With r²SCAN, we obtain for WC-type vanadium(III) nitride (space group P-6m2, hexagonal) a crystal density of 6.35 g/cm³, a signed distance to the hull of all other phases (positive above) of -187 meV per atom, an E_coh of 6.07 eV per atom and a Fermi-level density of states of 0.10 per eV per atom. Experimentally, VN (B1 rock-salt, Fm-3m) has a density of 6.102 g/cm³ (calculated from X-ray lattice constant). Experimentally, VN (NaCl type, Fm-3m) has a cohesive energy of 6.24 eV per atom. Calculations on Ca2Nb8O11 (space group I4/mmm, tetragonal) with r²SCAN yield a crystal density of 6.10 g/cm³, a signed distance to the hull of all other phases (positive above) of 126 meV per atom, an E_coh of 6.60 eV per atom and a Fermi-level density of states of 0.36 per eV per atom. Calculations on gamma-Ca2SiO4 (space group Pnma) with r2SCAN (on a learned potential's structures, which DFT didn't relax again where its forces were small, with any size correction from that potential's own relaxations) yield a migration energy E_m for 3D diffusion of H_i of 0.881 eV. With r2SCAN+rVV10, we obtain for CdSb2 (space group P-3m1) a flatness of the equilibrium crystal shape of 1, an area fraction of the dominant facet family in the Wulff shape of 40 %, a ⟨γ⟩_Wulff of 0.46 J/m2 and a formation energy of a 5 nm nanoparticle of 0.156 eV per atom. Calculations on the V_Bi^0 defect in BaBiBS4 (space group C2/m, monoclinic) with r2SCAN+rVV10 yield a net moment change per monovacancy (ΔM_vac) of 1 μB. With r²SCAN, we obtain for Pd3In2As (space group Cmcm, orthorhombic) a formation energy per atom of -0.49 eV per atom. Calculations on ZnBeSi2N4 (space group Pc, monoclinic) with HSE yield a net spin moment of 0.00 μ_B/atom. With r²SCAN, we obtain for an isolated V solute atom in Hf4SiC2 (space group Cmcm, orthorhombic) a V solution enthalpy of 0.29 eV, an enthalpy of dissolution per V atom at saturation of 0.79 eV and a V-induced volume change per dopant atom of -8.1 Å3. Calculations on the (211) face of AcZn (space group Pm-3m, cubic) with r²SCAN yield a WF of 2.84 eV. Calculations on Rb2LiPO4 (space group Cmc21, orthorhombic) with r²SCAN yield a net spin moment of 0.00 μ_B/atom. Calculations on Ba8ScCr7F40 (space group P1, triclinic) with r2SCAN+U (remark: the magnetic order is undecided) yield a net spin moment of 0.05 μ_B/atom. Calculations on the (100) surface of AgPS (space group Pnma) with r²SCAN yield an IP of 4.69 eV.